First-principles data

- tetragonal tungsten disilicide (WSi2) (I4/mmm, no. 139), free-standing (110) slab, 0.45 nm thick,, 2-monolayer film, J ∥ [1-1-1], 300 K: PBEsol on rescaled r2SCAN geometries (remark: not checked against measurements) ballistic-limit G/W 5.28 G₀/nm, ballistic conductance normalised to cross-sectional area 0.901 ×10¹⁵ S/m², bulk-normalized ballistic conductance per area 5.37, CRTA conductivity divided by the bulk value at identical τ 3.12
- gallium nitride (GaN), Ni interstitial, charge +2, spin 1, about C3v symmetry, nucleus: Ga with 4 N at 1.94 to 1.99 Å, 3.79 Å from the atom with the most spin, mean of 3 alike: PBEsol on HSE06 geometries ⁶⁹Ga quadrupole coupling constant 9.66 MHz, N↑ − N↓ in the atom's Voronoi cell 0.004 electrons
- cluster of 5 Pt atoms on the clean Ta termination of θ-TaN(0001), lowest-energy structure lying parallel to the surface: PBEsol shortest intracluster Pt–Pt distance 2.84 Å, distance to the nearest surface Ta atom 2.53 Å, cluster net charge from Bader analysis -4.11 e, net Hirshfeld spin moment of the cluster 0.0 Bohr magnetons, adhesion energy of the cluster to the support, without cluster relaxation energy (positive = attractive) 29.73 eV
- cubic tungsten (W) (Im-3m, no. 229), unsupported nanowire of diameter 0.86 nm with its axis along [111], made, 10 atoms in one repeat length: r2SCAN average change in bond distances from the unrelaxed bulk cut to the optimized geometry -2.7 %, maximum transverse internuclear separation d_max in the wire 7.4 Å
- charge-compensated Tb-doped tetragonal HfO2 (P42/nmc) with Tb on 12.5% of cation sites and vacancies on 3.12% of O sites, zero stress, one Hf28Tb4O62 special quasirandom structure (SQS): HSE06 (remark: not checked against measurements; the tetragonal cell is distorted, and is tetragonal only on average; the cell is held, and may deform if free) average high-frequency dielectric constant ε_∞ 4.35
- oxidative addition reaction Rh(acac)(g) + HI(g) → RhH(acac)I(g), acac: acetylacetonate: ωB97X-D3(BJ) (remark: a ground state's spin is unsure) Hirshfeld charge of Rh in the first reactant 0.36 e
- a free-standing (011) film of 8 cation layers cut from non-polar orthorhombic (Pbcn) Hf0.5Zr0.5O2, indexed on a 4.9 × 5.7 × 5.2 Å cell, Hf and Zr in alternate planes, bare: r2SCAN+rVV10 (remark: this method missed its lab check) percent change in the distance between cation planes 7 and 8 with respect to the bulk (counting from the side with the higher vacuum level) -19.2 %
- zinc-blende GeSi (F-43m), interstitial H, ordered model, charge +1, no free-carrier scattering, 1e20 defects/cm³: HSE06 (partly with r2SCAN force constants) + T-matrix and Boltzmann transport (remark: the same calculation in r2SCAN missed its lab check on dopants that give free carriers; the real, disordered material conducts heat much less well; rough, as an atom is too loosely held to be harmonic) 200 K lattice thermal conductivity 127 W m-1 K-1, 400 K lattice thermal conductivity 67.1 W m-1 K-1, 600 K lattice thermal conductivity 47.1 W m-1 K-1
- CH3CCH2_ads → CH3CCH_ads + H_ads on aluminum-terminated Al3Ti(110): r2SCAN+rVV10//rev-vdW-DF2 (remark: not checked against measurements) energy change of the surface reaction, each species adsorbed on its own -0.21 eV
- interstitial H near the interface of amorphous Al2O3 on amorphous SiO2, 4.9 Å into the amorphous Al2O3 from interface 2, bonded to 1 O at charge +1, bonded to 2 Al at charge -1, Fermi level at the VBM of amorphous Al2O3, against H2 molecules: r2SCAN (remark: one site in one model; the H stays a proton, with its electrons on the stack's own atoms; not checked against measurements) formation energy (q = 0) 2.15 eV
- dissociation of adsorbed SiH3F into adsorbed SiH3 and an adsorbed F atom on Si-terminated PtSi(011) (axes b < a < c): optB88-vdW//rev-vdW-DF2 (remark: the same calculation in rev-vdW-DF2 missed its lab check) E_a from the adsorbed reactant 0.62 eV, E_TS relative to the gas-phase reactant 0.31 eV
- zinc telluride (ZnTe), W interstitial, each chemical potential set to the energy per atom of the pure element: HSE06 (remark: a lower state may be missing; a hybrid suits this metal reservoir poorly; not checked against measurements) ΔH_f (E_F = E_VBM + E_g/2) 5.48 eV, most stable charge state with the Fermi level at midgap 1 e, defect formation energy at the valence band maximum (q = +3) 3.16 eV, defect formation energy at the valence band maximum (q = +2) 3.44 eV, defect formation energy at the valence band maximum (q = +1) 4.32 eV, defect formation energy at the valence band maximum (q = 0) 5.78 eV
- a-Si3N4 slab terminated by NH2 (4.3 nm⁻²) and NH (4.3 nm⁻²), reaction Ru(dmbd)(CO)3 → RuC9H10O3(NH2)* (in which the surface's Si-N bond parts, with what it took from the surface in brackets; Ru(dmbd)(CO)3 = tricarbonyl(2,3-dimethylbutadiene)ruthenium) at a full inhibitor layer of acetic acid (bound by AcOH + NH2* → C2H3O2* + NH3; 4.3 per nm²), less one molecule per cell,, 1.16 nm² supercell: ωB97M-V//r2SCAN+rVV10 (remark: not checked against measurements; its edge-sharing tetrahedra may be unusually reactive; one patch of a glass that a learned potential made; the slab has a lower form) final-state energy with products adsorbed, relative to reactants at infinite separation -0.56 eV
- hexagonal LuRh3B2 (P6/mmm, no. 191), crystal structure from r2SCAN: r2SCAN+SOC average Fermi velocity 6.21 ×10⁵ m/s
- P21/c ZrO2 with 9.38% of the cations replaced by Y and 9.38% by V, zero stress, one Zr26Y3V3O64 special quasirandom structure (SQS): r2SCAN average clamped static dielectric constant 23.0, smallest principal value of ε_r^S (static) 17.9, middle eigenvalue of the static dielectric tensor at fixed strain 24.4, largest principal low-frequency dielectric constant, clamped (fixed strain) 26.7
- amorphous oxide of Ga and Zn in the atomic ratio 5:1, H on metal at an O vacancy holding one H (charge -1; with two electrons trapped on metals): r2SCAN (remark: such values missed their lab check, which had only other elements; a learned potential made the glass; most sites are probably less stable than at charge +1) unsigned quadrupolar coupling C_Q of the ²H nucleus, average of 6 sites 0.093 MHz, ²H quadrupole coupling e²qQ/h (C_Q), smallest magnitude among 6 sites 0.066 MHz, magnitude of the ²H NQCC C_Q, highest of 6 sites 0.109 MHz, variability (1 SD) in the magnitude of the ²H QCC (C_Q) across 6 sites 0.017 MHz
- hydrogenated amorphous silicon, with 10% H (modelled as H12Si108), reaction Si-Si + NH3 → Si-NH2 + H-Si of one molecule with one Si-Si bond, at one 2.36 Å bond picked as typical, with the attacked Si bonded to 4 Si, and the leaving Si to 4 Si at angles of 88°, 102° and 111° to the bond: transition-state theory on r2SCAN+rVV10 (remark: not checked against measurements; a learned potential made the glass; other bonds change too; some cells of the glass have a lower form; a higher saddle may lie on the way; no tunnelling or back reaction) log10 of the reaction rate per bond in s⁻¹ at 400 °C, in equilibrium with the gas at 1 bar -19.1, log10 of the reaction rate per bond in s⁻¹ at 900 °C, in equilibrium with the gas at 1 bar -8.6
- amorphous oxide of In and Zn in the atomic ratio 2:1, Zn atom (bonded to 4 O; 2.94 Å from the defect) at an O vacancy holding one H (charge -1; as H on metal; the missing O was bonded to 3 In and 1 Zn; nearest metals Zn at 1.8 Å, In at 1.8 Å, In at 2.2 Å, Zn at 2.9 Å and In at 3.2 Å): HSE06 on r2SCAN geometries (remark: such values missed their lab check; a learned potential made the glass; it may ionize in a larger cell; metals trap two of the electrons, and in HSE06 such forms are almost never as stable as charge +1) C_Q (e²qQ/h) of ⁶⁷Zn 22.0 MHz
- amorphous oxide of In and Zn in the atomic ratio 1:3, In atom (bonded to 6 O; to 5 O without the defect; 2.72 Å from the defect) at interstitial H (charge +1; as a hydroxyl; nearest metals Zn at 2.1 Å, Zn at 2.4 Å, In at 2.6 Å, In at 2.7 Å and Zn at 2.7 Å): r2SCAN (remark: such values missed their lab check, which had only other elements; a learned potential made the glass; includes a lasting rearrangement of the glass; the sign means little, as η is near 1) ¹¹⁵In quadrupolar coupling constant C_Q -192 MHz, electric-field-gradient (EFG) asymmetry η 0.93
- HfSiO4 (I41/amd), B on Si's site, charge 0, spin 1/2, about Cs symmetry, nucleus: Hf with 8 O at 2.06 to 2.30 Å, 2.3 Å from the atom with the most spin: r2SCAN on HSE06 geometries (remark: the isotropic part lacks core polarization) A_iso(¹⁷⁷Hf) -10.9 MHz, axial hyperfine constant b of hafnium-177 with A∥ = a + 2b -0.68 MHz
- amorphous InGaZnO_x (In/Ga/Zn molar ratio 2/1/3), In atom (with a share of the trapped electrons; neighbours O at 2.15, 2.31, 2.35 and 2.40 Å; nearest metal Zn at 2.76 Å; 4.5 Å from the defect) at interstitial H (charge -1; as a hydroxyl; nearest metals Zn at 2.4 Å, Zn at 2.6 Å, In at 2.7 Å, In at 2.7 Å and Zn at 2.8 Å): r2SCAN (remark: not checked against measurements; a learned potential made the glass; it may ionize in a larger cell; metals trap two of the electrons, and in HSE06 such forms are almost never as stable as charge +1; includes a lasting rearrangement of the glass; without the cell's charged background, about 0.2 eV higher per unit of positive charge; with the core hole its sign may differ) initial-state In 1s core-level binding energy shift relative to the In average in the defect-free film 0.03 eV, In 1s BE shift (initial state only, same atom, defective minus pristine) 0.10 eV
- the gas-phase ion-pair formation e⁻ + TaOI → TaO⁺ + I⁻ + e⁻: B2GP-PLYP-D3(BJ)//ωB97X-D3(BJ) (remark: not checked against measurements; a ground state's spin is unsure) thermochemical threshold at 0 K 7.98 eV
- H_i near the amorphous SiO2/amorphous InGaZnO4 interface, model 2, depth of 0.4 Å in amorphous SiO2 from interface 2, 1 O neighbor(s) in charge state +1, 1 Zn neighbor(s) in charge state -1: HSE06 (remark: one site in one model; one charge is only metastable; its depth differs with its charge; this method missed its lab check) ε(+1/-1) − E_VBM, a-InGaZnO4 3.42 eV, trap level (+1/-1) below E_C of a-InGaZnO4 -0.80 eV, ε(+1/-1) − E_VBM, a-SiO2 4.17 eV, trap level (+1/-1) below E_C of a-SiO2 3.30 eV
- a-HfO2 with a surface OH coverage of 6.7 per nm², reaction [C4H10O3P]H* + Ru(EtCp)2 → [C4H10O3P]Ru(EtCp)* + EtCpH (Ru(EtCp)2 = bis(ethylcyclopentadienyl)ruthenium) at a full inhibitor layer of butylphosphonic acid (bound by BuPO3H2 + OH* → PC4H10O3* + H2O; 3.3 per nm²), 1.19 nm² supercell: optB88-vdW//r2SCAN+rVV10 (remark: not checked against measurements; from a constrained structure, not a true saddle; one patch of a glass that a learned potential made) apparent activation energy relative to the separated reactants 1.69 eV, transition-state energy relative to the adsorbed state 2.75 eV